Compound; Case; Method; Remark; Length of the breaking C-Si bond in the transition state [angstrom]; Magnitude of the TS imaginary frequency with the slab atoms held fixed [cm^-1]; Q_ads^TS (Bader, net) [e]; ΔE_ZPE‡ for the forward reaction [eV]
SiH3CH3* → CH3* + SiH3* on Cl-precovered, Si-terminated Mo3Si(110) (8.9 Cl/nm²); periodic surface cell of 1.35 square nanometres; rev-vdW-DF2; the layer rearranges into a higher form than its reference, and a lower one may exist; 2.52; 49; -0.14; 0.04